Computed values

DFT (PBEsol) predicts that HfZrTaS6 (R3) has a calculated E_gap of 0.00 eV. DFT (PBEsol) predicts that Ti2CrIr2CuGa2 (P-4m2) (P-4m2 ordering, 67% unlike pairs) has a calculated E_gap of 0.00 eV. HSE06 hybrid DFT gives LuNbO4 (I41/amd) a calculated E_gap of 5.65 eV. HSE06+D3 predicts that C16H8F6O6S2 (P-1) (at p = 6 GPa) has a calculated E_gap of 2.30 eV. HSE06 hybrid DFT gives coesite (SiO2) (+1.6% (010) biaxial strain, out-of-plane dimension fixed) a calculated E_gap of 7.48 eV. As measured, unstrained SiO2 (phase not stated) has a band gap of 9.0 eV (indirect). HSE06 hybrid DFT gives Cu2MnSiSSe3 (Cm) (same cell size and shape as Cu2CdSiSSe3) a calculated E_gap of 1.91 eV. vdW-DF2 predicts that C22H18B2 (P21/c) (at p = 8 GPa) has a calculated E_gap of 1.66 eV. HSE06 hybrid DFT gives LaCr4Se8 (R-3m) (ferromagnetic) a calculated E_gap of 0.00 eV.